Calculated properties

amorphous InGaZnO4 of low density (5.24 g/cm³), Ga atom (bonded to 4 O; 3.09 Å from the defect) at an O vacancy (charge +2; the missing O was bonded to 1 In and 2 Zn; nearest metals Zn at 2.2 Å, In at 2.4 Å, Zn at 3.0 Å, Ga at 3.1 Å and Ga at 3.2 Å); r2SCAN meta-GGA (remark: not checked against measurements; a learned potential made the glass; without the cell's charged background, about 0.2 eV higher per unit of positive charge; with the core hole its sign may differ); initial-state Ga 1s binding-energy shift (relative to its element's mean in the defect-free film): 0.60 eV; initial-state Ga 1s binding-energy shift (relative to the same atom without the defect): 0.50 eV